Formula; System; Method; Remark; Result
neutral aqueous hydrolysis of Si(OSiH3)F2–OSiH3 (a cluster mimicking SiO2) at the Si–O bond; cluster-continuum, 1 added explicit waters, pure H2O, addition–elimination via an adduct; PBE0-D3(BJ)/SMD//B3LYP-D4; this method missed its lab check; "ΔG‡ at 25 °C (maximum rise in G from the reactants or any prior minimum) 70.8 kJ/mol; log₁₀(k_TST/s⁻¹) per bond (pure H₂O, 25 °C) 0.4"
H2PO4⁻-mediated Ti–O bond scission in the TiO2 model cluster Ti(OH)3-OTi(OH)3 in water; 3 additional explicit H₂O, etchant at 1 mol L⁻¹, path starting with binding of the new group at the metal center; LC-ωPBE-D3(BJ)/SMD//B3LYP-D4; "this method missed its lab check; the metal has fewer neighbors than in many solids, so may react far more easily than its film; the metal may hold too few waters; ωB97M-V's barriers on metals are below measured ones; forms with a further bridge, which can be much lower, were left out"; "Δ‡G at 25 °C (greatest increase from the reactants or any preceding local minimum, counting those off the path) 51.0 kJ/mol; log10 of the per-bond transition state theory rate in s⁻¹ at 25 °C in 1 M etchant 3.9"
the aqueous cleavage of the Si-O bond of Si(OSiH3)2(OH)-OH (a cluster model of SiO2) by F⁻ with NH4⁺; 3 further explicit waters, etchant at 1 mol/L, its parts already together, associative path; PBE0-D3(BJ)/SMD//B3LYP-D4; this method missed its lab check; "ΔG‡ at 25 °C (maximum rise in G from the reactants or any prior minimum) 63.3 kJ/mol; log10 of the reaction rate per bond in 1/s from the Eyring equation at 25 °C with the preassociated etchant complex at 1 M 1.7"
cleavage of B-O in B(OH)F-OSi(OH)3 (cluster model for borosilicate glass) by OH⁻/N(CH3)4⁺ in aqueous media; with 3 extra waters treated explicitly, 1 mol L⁻¹ preassembled etchant, via an associative path other than the lowest path identified; LC-ωPBE-D3(BJ)/SMD//B3LYP-D4; this method missed its lab check; ΔG‡ at 25 °C (maximum rise in G from the reactants or any prior minimum) 72.1 kJ/mol
Sc–O bond-breaking reaction between OH⁻ and Sc(OH)2(H2O)-OSi(OH)3 (scandium silicate in the cluster approximation) under aqueous conditions; hydrolysis in 1 M etchant with 3 extra explicit solvent waters; r2SCAN-D4/SMD//B3LYP-D4; "this method missed its lab check; the metal has fewer neighbors than in many solids, so may react far more easily than its film; the metal may hold too few waters; ωB97M-V's barriers on metals are below measured ones; forms with a further bridge, which can be much lower, were left out"; "ΔG‡ at 25 °C (maximum rise in G from the reactants or any prior minimum) 36.9 kJ/mol; log10 of the per-bond transition state theory rate in s⁻¹ at 25 °C in 1 M etchant 6.3"
aqueous oxidation of the Si-Si bond of SiH-Si under the dimer of a nine-atom cage cut from Si(100) and capped with H (a cluster model of silicon) by peracetic acid; +3 explicit H2O, 1 M etchant, 1-step oxidation, alternative to the lowest route found; PBE0-D3(BJ)/SMD//B3LYP-D4; this method missed its lab check; ΔG‡ at 25 °C (maximum rise in G from the reactants or any prior minimum) 100.0 kJ/mol
aqueous oxidation of the SiHF-Si back bond at an edge site of an H-capped Si10 cluster modelling silicon (100), by peracetic acid with HF; microsolvated with 3 more H2O, 1 mol/L etchant, pre-formed etchant complex, alternative route, oxidation in a single step; LC-ωPBE-D3(BJ)/SMD//B3LYP-D4; this method missed its lab check; ΔG‡ at 25 °C (maximum rise in G from the reactants or any prior minimum) 92.4 kJ/mol
oxidation of the Ga–P bond in the GaP cluster model Ga(OH)2(H2O)-PH2 by Br2 in aqueous solution; explicit solvation by 3 extra waters, 1 molar etchant, oxidation in more than one elementary step; ωB97M-V/C-PCM//B3LYP-D4; "this method missed its lab check; rough, as its top isn't a saddle; the metal has fewer neighbors than in many solids, so may react far more easily than its film; the metal may hold too few waters; ωB97M-V's barriers on metals are below measured ones"; "ΔG‡ at 25 °C (maximum rise in G from the reactants or any prior minimum) 8.1 kJ/mol; log10 of the per-bond transition state theory rate in s⁻¹ at 25 °C in 1 M etchant 11.4"
Ge-N bond breaking by aqueous HCl etchant on surface-oxidized Ge nitride (surface cluster model GeF3-NHGe(OH)3); with 3 extra waters treated explicitly, 1 mol L⁻¹ preassembled etchant, via an associative path other than the lowest path identified; ωB97M-V/SMD//B3LYP-D4; "this method missed its lab check; rough, as a constrained structure stands in for a saddle"; ΔG‡ at 25 °C (maximum rise in G from the reactants or any prior minimum) 52.0 kJ/mol
the aqueous cleavage of the Sc-O bond of ScCl2(H2O)-OSc(OH)2(H2O) (a cluster model of Sc2O3) by acid hydrolysis with H3O⁺; 3 further explicit waters, etchant at 1 mol/L, hydrolysis; ωB97M-V/C-PCM//B3LYP-D4; "this method missed its lab check; the metal has fewer neighbors than in many solids, so may react far more easily than its film; the metal may hold too few waters; ωB97M-V's barriers on metals are below measured ones; forms with a further bridge, which can be much lower, were left out"; "ΔG‡ at 25 °C (maximum rise in G from the reactants or any prior minimum) 66.3 kJ/mol; log10 of the per-bond transition state theory rate in s⁻¹ at 25 °C in 1 M etchant 1.2"
HF2⁻-mediated Zr–O bond scission in the ZrO2 model cluster Zr(OH)F2-OZr(OH)3 in water; 3 additional explicit H₂O, etchant at 1 mol L⁻¹, path starting with binding of the new group at the metal center; ωB97M-V/SMD//B3LYP-D4; "this method missed its lab check; the metal has fewer neighbors than in many solids, so may react far more easily than its film; the metal may hold too few waters; ωB97M-V's barriers on metals are below measured ones; forms with a further bridge, which can be much lower, were left out"; "ΔG‡ at 25 °C (maximum rise in G from the reactants or any prior minimum) 45.7 kJ/mol; log10 of the per-bond transition state theory rate in s⁻¹ at 25 °C in 1 M etchant 4.8"
aqueous oxidation of the Si-Si bond of SiH2(NH2)-SiH3 (a cluster model of silicon-rich nitride) by peracetic acid; explicit solvation by 3 extra waters, 1 molar etchant, oxidation in more than one elementary step; r2SCAN-D4/SMD//B3LYP-D4; "this method missed its lab check; probably overstates the barrier, as another protonated group would leave first"; "ΔG‡ at 25 °C (maximum rise in G from the reactants or any prior minimum) 17.1 kJ/mol; log10 of the per-bond transition state theory rate in s⁻¹ at 25 °C in 1 M etchant 9.8"
aqueous cleavage of the Si-C bond of Si(OH)F2-CH2SiH3 (a cluster model of SiC or SiCO) by HF with H3O⁺; 3 extra explicit H2O, [preassociated etchant] = 1 M, associative mechanism; r2SCAN-D4/SMD//B3LYP-D4; this method missed its lab check; "ΔG‡ at 25 °C (maximum rise in G from the reactants or any prior minimum) 135.0 kJ/mol; log10 of the reaction rate per bond in 1/s from the Eyring equation at 25 °C with the preassociated etchant complex at 1 M -10.9"
F⁻-induced Ge-H bond rupture in the GeH2(SiH3)-H cluster of SiGe, with NH4⁺, in water; microsolvated by 3 additional H2O, c(preassociated etchant) = 1 mol/L, direct path without an adduct; ωB97M-V/SMD//B3LYP-D4; "this method missed its lab check; ωB97M-V's barriers for Ge and SiGe are far above those from measured etch rates"; "ΔG‡ at 25 °C (maximum rise in G from the reactants or any prior minimum) 144.3 kJ/mol; log10 of the reaction rate per bond in 1/s from the Eyring equation at 25 °C with the preassociated etchant complex at 1 M -12.5"
H3PO4-assisted hydrolysis of the Si–Si bond in the silicon cluster model SiH2(OH)-SiH3 in aqueous solution; adduct-free direct pathway, 1 M etchant, 3 added explicit waters; r2SCAN-D4/SMD//B3LYP-D4; this method missed its lab check; "ΔG‡ at 25 °C (maximum rise in G from the reactants or any prior minimum) 110.7 kJ/mol; log10 of the per-bond transition state theory rate in s⁻¹ at 25 °C in 1 M etchant -6.6"
the aqueous cleavage of the Si-N bond of Si(NHSiH3)F2-NHSiH3 (a cluster model of silicon nitride) by OH⁻ with N(CH3)4⁺; 3 further explicit waters, etchant at 1 mol/L, its parts already together, associative path; LC-ωPBE-D3(BJ)/SMD//B3LYP-D4; "this method missed its lab check; ωB97M-V's Si-N barriers are far below those from measured etch rates"; "ΔG‡ at 25 °C (maximum rise in G from the reactants or any prior minimum) 49.4 kJ/mol; log10 of the reaction rate per bond in 1/s from the Eyring equation at 25 °C with the preassociated etchant complex at 1 M 4.1"